{"formula": "molybdenum growth on Mo(110) by thermal ALD with sequential pulses of Mo((CH3)3CN)2Cl2 and B2H6", "case": "doses: 10 Pa for 2 s then 100 Pa for 10 s, with 5 s purges", "xc": "a mean-field microkinetic model on optB88-vdW//rev-vdW-DF2 (worse than guessing on published processes)", "remark": "this model missed its lab check; the model has no sink for the precursor's carbon, so any that stays limits growth; saturation is unsure, as dense layers rebuild the surface; no growth of Mo, with solid BN favoured; that may be false, as this functional puts deposition too far uphill", "net number of Mo atoms deposited per unit area per cycle at 100 °C [atoms/nm²]": 0.00}